First-principles data

r²SCAN gives YAgSn₂S₄ (P2/m, monoclinic) a formation energy from the elements of -0.93 eV per atom.
HSE gives NbW₃CN₃ (P3m1, trigonal) a formation energy from the elements of -0.33 eV per atom.
MACE-MPA-0 (machine-learned potential) gives LaIrPt (Imma) a formation energy from the elements of -0.90 eV per atom.
MS-PBEl predicts that NaLiCdTiO₄ (I4̄, tetragonal) has a formation energy from the elements of -2.11 eV per atom.
GGA-PBEsol gives LaZnGa₂ (R3̄m, rhombohedral) a formation energy from the elements of -0.50 eV per atom.
SCAN predicts that ordered WZr₀.₅Ti₀.₅N₂ (P3m1, trigonal) (remark: doubtful: it includes the strain energy of another functional's geometry) has a formation energy from the elements of -0.91 eV per atom.
PET-MAD-S 1.6 (machine-learned potential) gives LaSi₂Al₂ (I4/mmm, tetragonal) a formation energy from the elements of -0.44 eV per atom.
r²SCAN gives ordered Sc₃Hf₀.₅Zr₀.₅Cu₂ (I4/mmm, tetragonal) a formation energy from the elements of -0.18 eV per atom.
r²SCAN predicts that ordered Cd₀.₅Zn₀.₅Se₀.₂₅Te₀.₇₅ (P4̄m2, tetragonal) has a formation energy from the elements of -0.59 eV per atom.
MACE-MPA-0 (machine-learned potential) gives ordered Nb₂In₀.₅Ga₀.₅C (P6̄m2, hexagonal) a formation energy from the elements of -0.51 eV per atom.
TM predicts that RbCsIn2Se4 (P-6m2) has a formation energy from the elements of -0.90 eV per atom.
OFR2 predicts that ordered Sc₀.₈In₀.₂N (Immm, orthorhombic) (remark: doubtful: it includes the strain energy of another functional's geometry) has a formation energy from the elements of -1.71 eV per atom.